Simulation summary

| Compound | Space group | System | Theory | Result |
|---|---|---|---|---|
| rhombohedral Hf-Ti compound HfTi | No. 166 | - | GGA-PBE | enthalpy of formation 0.12 eV atom⁻¹ |
| rhombohedral Co-Cu-Sn compound CoCu$_5$Sn$_6$ | No. 148 | ε$_{biax}$ = -3% in the (0001) plane | RPBE | DOS within ~0.4 eV of E$_F$ 0.410 states/eV per atom |